Si diffusing along a symmetric Σ5 (310)[001] tilt boundary in BCC tungsten / PBEsol (remark: the same calculation in r2SCAN missed its lab check) / segregation energy referenced to the solute's lowest-energy site in bulk W (negative values favor segregation) -0.95 eV